MACE-MPA-0 (machine-learned potential) run on rhombohedral Fe-Ir-Pd compound FeIr2Pd (R3m) finished: VRH shear modulus G = 115.7 GPa, Hill-averaged Young's modulus = 302.2 GPa, elastic modulus C11 = 456.7 GPa, elastic modulus C12 = 192.2 GPa, elastic modulus C13 = 147.9 GPa, elastic modulus C33 = 454.1 GPa
MACE-MPA-0 (machine-learned potential) run on cubic Hf2Zr6ON (Fm-3m) finished: VRH shear modulus G = 51.45 GPa, Hill-averaged Young's modulus = 134.9 GPa, max. Γ phonon freq. (computed cell) = 494.5 cm-1, excess enthalpy over a mechanical mixture of Pm-3m HfZr3O and Pm-3m HfZr3N = 7.836 meV per atom, Poisson's ratio (Voigt–Reuss–Hill average) = 0.311, aggregate compressional wave velocity VP = 4.782 km s⁻¹
EAM (force field) run on Fe4Co7Pt3 (P4mm) (remark: doubtful: it relaxed to a cell whose proportions differ from the given one's by over 8%) finished: VRH shear modulus G = 66.81 GPa, Hill-averaged Young's modulus = 181.9 GPa, elastic modulus C11 = 267.5 GPa, elastic modulus C12 = 204.1 GPa, elastic modulus C13 = 200.4 GPa, elastic modulus C33 = 231.0 GPa
PET-OMAD-S (machine-learned potential) run on In3GaAl2As2P4 (Cm) finished: VRH shear modulus G = 32.80 GPa, Hill-averaged Young's modulus = 84.75 GPa, max. Γ phonon freq. (computed cell) = 425.0 cm-1, excess enthalpy over a mechanical mixture of Cm In3GaAl2As6 and Cm In3GaAl2P6 = 0.052 meV per atom, Poisson's ratio (Voigt–Reuss–Hill average) = 0.292, theoretical Vickers hardness (Hv, empirical model) = 4.953 GPa
PET-MAD-S 1.6 (machine-learned potential) run on monoclinic Sr-Zn-Sn compound SrZnSn2 (P2_1/m) finished: VRH shear modulus G = 21.08 GPa, Hill-averaged Young's modulus = 54.33 GPa, Poisson's ratio (Voigt–Reuss–Hill average) = 0.289, aggregate compressional wave velocity VP = 3.461 km s⁻¹, polycrystalline shear wave velocity = 1.887 km s⁻¹, θD from elastic constants = 207.9 K
PET-OMat-S (machine-learned potential) run on monoclinic Cs4ZnCdSb2H2 (Pm) finished: VRH shear modulus G = 6.07 GPa, Hill-averaged Young's modulus = 15.57 GPa, max. Γ phonon freq. (computed cell) = 1206 cm-1, excess enthalpy over a mechanical mixture of P21/m Cs2CdSbH and P21/m Cs2ZnSbH = 4.233 meV per atom, Poisson's ratio (Voigt–Reuss–Hill average) = 0.282, aggregate compressional wave velocity VP = 2.215 km s⁻¹
DFT-HSE06 run on tetragonal CdInGaSiAs4 (I-4) finished: VRH shear modulus G = 37.24 GPa, Hill-averaged Young's modulus = 94.23 GPa, excess enthalpy over a mechanical mixture of I-42m CdIn2SiAs4 and I-42m CdGa2SiAs4 = -1.334 meV per atom, Poisson's ratio (Voigt–Reuss–Hill average) = 0.265, aggregate compressional wave velocity VP = 4.710 km s⁻¹, polycrystalline shear wave velocity = 2.662 km s⁻¹
MACE-MPA-0 (machine-learned potential) run on triclinic Ta3NbV2N3 (tantalum niobium vanadium nitride) (P1) finished: VRH shear modulus G = 99.05 GPa, Hill-averaged Young's modulus = 264.0 GPa, max. Γ phonon freq. (computed cell) = 575.6 cm-1, excess enthalpy over a mechanical mixture of Cm TaNbN and Cm TaVN = 11.47 meV per atom, Poisson's ratio (Voigt–Reuss–Hill average) = 0.332, aggregate compressional wave velocity VP = 5.900 km s⁻¹